DFT results

crystal & space group & method & shear modulus [GPa] & Young's modulus [GPa] \\
\hline
Al$_2$BaO$_4$ & Pnma & r²SCAN & 72 & 178 \\
Al$_2$Ca$_3$Si$_2$ & Immm & r²SCAN & 39 & 93 \\
ZnCs₂Te₂ & Ibam, orthorhombic & r2SCAN+rVV10 & 5 & 13 \\
SrV4O8 & C2/m & r2SCAN+U & 40 & 104 \\